DFT results

CdHg₃Zn₃Te₇ (R3m) / PET-MAD-S 1.6 (machine-learned potential) / volume: 32.4 Å³ per atom
Cd₅Se₃Te₂ (R-3m) / MACE-MPA-0 (machine-learned potential) / formation energy: -0.40 eV per atom
V₂Zr₂Se₇Te (Pm) / PBEsol+DMFT / largest lasting moment of a d shell in the paramagnet: 1.306 μB / largest instantaneous moment of a d shell: 2.108 μB / mass enhancement of the quasiparticles: 2.039
LaIrAl₆ (P4/mmm) / DFT-LDA / volume: 18.7 Å³ per atom
AgAlTiS₄ (C2) / PET-OMAD-S (machine-learned potential) (remark: without LO-TO splitting) / highest zone-center phonon frequency: 483 cm⁻¹
SrPtAl₂ (P2₁/m) / PET-OMat-S (machine-learned potential) / formation energy: -0.81 eV per atom
Pt₂CuGa (P4/mmm) / WC / volume: 14.0 Å³ per atom
Mg₃V₂Se₈ (R-3m) / LAK / hole mass (harmonic mean over directions): 0.479 m_e
C16H12O2 (P21) / DFT-LDA (remark: doubtful: it includes the strain energy of another functional's geometry) / formation energy: -0.13 eV per atom
Ti₃C₂As (P6₃/mmc) / r2SCAN meta-GGA / density of states within about 0.4 eV of the Fermi level: 0.418 states/eV per atom
LaAu3Al2 (P6/mmm) / DFT (PBEsol) (remark: without LO-TO splitting) / highest zone-center phonon frequency: 313 cm⁻¹
ilmenite-type nickel titanium oxide, +2% uniaxial strain along [0001] / PBEsol+SOC / largest spin moment on one atom: 1.517 μB / largest orbital moment on one atom, in size: 0.149 μB [lab value: unstrained NiTiO3 (trigonal, R-3): ordered moment 2.2 μB (for Ni, 4.2 K)]
TiZn₂Al₅ (C2/m) / DFT (PBEsol) / formation energy: -0.16 eV per atom
Rb₃AuGe₄ (Pmmn), on the lattice of Cs3AuGe4 / DFT (PBEsol) (remark: doubtful) / hole mass (harmonic mean over directions): 0.351 m_e
Rb₂IrCl₂Br₄ (I4/mmm) / SevenNet-0 (machine-learned potential) (remark: without LO-TO splitting) / highest zone-center phonon frequency: 294 cm⁻¹
Rb2KCrI6 (P-3m1) / r²SCAN0 / calculated band gap: 2.86 eV
CsBiS₂ (R3m) / TM / hole mass (harmonic mean over directions): 1.617 m_e
Ta₂Mo₃ (I4/mmm) / DFT (PBEsol) / bulk modulus: 254 GPa
Sc₂InTe (R-3m) / DFT (PBEsol) / elastic constant C13: 58.91 GPa / elastic constant C33: 95.57 GPa / elastic constant C44: 56.15 GPa / Poisson's ratio (Hill average): 0.306 / longitudinal speed of sound in a polycrystal: 4.309 km/s / transverse speed of sound in a polycrystal: 2.279 km/s
AgCd₂AlS₄ (C2) / DFT (PBEsol) / energy relative to the I-42m order: 6.172 meV/atom
SiSn (P6₃mc), +1% biaxial strain in the (0001) plane / DFT (PBEsol) (remark: without LO-TO splitting) / highest zone-center phonon frequency: 338 cm⁻¹
Pd2SSe (P-4m2) / DFT (PBEsol) / density of states within about 0.2 eV of the Fermi level: 0.299 states/eV per atom / mean Fermi velocity: 2.083 10⁵ m/s / shear modulus (Hill average): 15.82 GPa / Young's modulus (Hill average): 45.17 GPa / elastic constant C11: 132.9 GPa / elastic constant C12: 55.57 GPa
CaSnN2 (P4/nmm) / MGGAC / mean electron effective mass: 0.23 electron masses
SnPt₂O₆ (C2/m), +1.5% shear strain between [001] and [010] / r²SCAN+D3(BJ) / calculated smallest direct gap: 2.074 eV
RbKBa2P2 (P-4m2) / r2SCAN meta-GGA / volume: 38.2 Å³ per atom
D03-ordered triiron aluminide, +0.75% uniaxial strain along [110] / DFT (PBEsol) / orbital moment of the most magnetic element: 0.054 μB / energy relative to the unstrained cell: 0.324 meV/atom / uniaxial stress, positive in tension: 1.511 GPa
PtNiAl2 (Fm-3m) / MN15-L / density of states within about 0.4 eV of the Fermi level: 0.367 states/eV per atom
CuAgZnBr4 (P1), P1 order with 67% unlike pairs / PET-OMAD-S (machine-learned potential) / volume: 26.6 Å³ per atom
Mn₃ZnGe₂ (P6/mmm) / r2SCAN meta-GGA (remark: doubtful) / formation energy: 0.00 eV per atom
Li₂PdIn (F-43m) / PET-OMat-S (machine-learned potential) / volume: 16.4 Å³ per atom
RuCoAl2 (P4/mmm) / WC / volume: 12.4 Å³ per atom
beta-Li3N (P63/mmc), +1.5% shear strain between [11-20] and [1-100] / GLLB-SC / calculated smallest direct gap: 4.381 eV